When an isolated sheet of rhombohedral SiBiTe3 [R-3, no. 148] (N = 3 layers) is calculated with rVV10, the ionisation energy is 5.1 eV.